Computed values

Task: estimate the r2SCAN meta-GGA result for Sc8CP3Se3 (R-3m).
Answer: bare Drude plasma energy 2.98 eV, lowest of the three principal unscreened plasma energies 2.27 eV, lowest-energy plasmon 17.76 eV, solar absorptance of an opaque sample 62 %, T_vis of a 10 nm film 57 % and spectral width of the hyperbolic regime 0.00 eV

Q: What does r2SCAN meta-GGA give for TiCrRhZn (F-43m)?
A: The bare Drude plasma energy is 1.61 eV, the lowest-energy plasmon is 14.94 eV, the solar absorptance of an opaque sample is 45 %, the T_vis of a 10 nm film is 21 % and the mean ε2 over 800–2500 nm (interband only, no Drude term) is 28.

Task: estimate the r2SCAN meta-GGA result for tetragonal CuAmOSe (P4/nmm).
Answer: bare Drude plasma energy 0.87 eV, lowest of the three principal unscreened plasma energies 0.69 eV, lowest-energy plasmon 15.57 eV, solar absorptance of an opaque sample 76 %, T_vis of a 10 nm film 76 % and spectral width of the hyperbolic regime 0.00 eV

Q: What does r2SCAN meta-GGA give for orthorhombic TiNbRu (Cmcm)?
A: The bare Drude plasma energy is 4.95 eV, the lowest of the three principal unscreened plasma energies is 3.60 eV, the lowest-energy plasmon is 12.81 eV, the solar absorptance of an opaque sample is 39 %, the T_vis of a 10 nm film is 11 % and the spectral width of the hyperbolic regime is 0.00 eV.

Q: What does r2SCAN meta-GGA give for hexagonal CaLaNi6Pd2B2 (P6/mmm)?
A: The bare Drude plasma energy is 3.67 eV, the lowest of the three principal unscreened plasma energies is 3.19 eV, the lowest-energy plasmon is 8.27 eV, the solar absorptance of an opaque sample is 42 %, the T_vis of a 10 nm film is 26 % and the spectral width of the hyperbolic regime is 0.00 eV.

Q: What does r2SCAN meta-GGA give for ZrIrSn (F-43m)?
A: The bare Drude plasma energy is 3.75 eV, the lowest-energy plasmon is 15.11 eV, the solar absorptance of an opaque sample is 57 %, the T_vis of a 10 nm film is 34 % and the mean ε2 over 800–2500 nm (interband only, no Drude term) is 6.4.

Task: estimate the r2SCAN meta-GGA result for BaIr2Ge2 (Fddd).
Answer: bare Drude plasma energy 2.41 eV, lowest of the three principal unscreened plasma energies 1.91 eV, lowest-energy plasmon 12.81 eV, solar absorptance of an opaque sample 55 %, T_vis of a 10 nm film 36 % and spectral width of the hyperbolic regime 0.00 eV

Q: What does r2SCAN meta-GGA give for orthorhombic BaAg2GaS4 (I222)?
A: The bare Drude plasma energy is 1.96 eV, the lowest of the three principal unscreened plasma energies is 1.75 eV, the lowest-energy plasmon is 14.16 eV, the solar absorptance of an opaque sample is 79 %, the T_vis of a 10 nm film is 83 % and the spectral width of the hyperbolic regime is 0.00 eV.

Task: estimate the r2SCAN meta-GGA result for orthorhombic CaYGaGe (Amm2).
Answer: bare Drude plasma energy 2.81 eV, lowest of the three principal unscreened plasma energies 2.22 eV, lowest-energy plasmon 13.80 eV, solar absorptance of an opaque sample 55 %, T_vis of a 10 nm film 33 % and spectral width of the hyperbolic regime 0.00 eV

Task: estimate the r2SCAN meta-GGA result for rhombohedral Zr6AlN (R-3).
Answer: bare Drude plasma energy 2.77 eV, lowest of the three principal unscreened plasma energies 2.55 eV, lowest-energy plasmon 15.24 eV, solar absorptance of an opaque sample 43 %, T_vis of a 10 nm film 24 % and spectral width of the hyperbolic regime 0.00 eV

Q: What does r2SCAN meta-GGA give for tetragonal Ba2AgGa3Al4 (P-4m2)?
A: The bare Drude plasma energy is 3.67 eV, the lowest of the three principal unscreened plasma energies is 2.32 eV, the lowest-energy plasmon is 11.84 eV, the solar absorptance of an opaque sample is 41 %, the T_vis of a 10 nm film is 17 % and the spectral width of the hyperbolic regime is 0.00 eV.

Q: What does r2SCAN meta-GGA give for Zr3GaCN (P-3m1)?
A: The bare Drude plasma energy is 2.97 eV, the lowest of the three principal unscreened plasma energies is 1.89 eV, the lowest-energy plasmon is 15.46 eV, the solar absorptance of an opaque sample is 44 %, the T_vis of a 10 nm film is 23 % and the spectral width of the hyperbolic regime is 0.00 eV.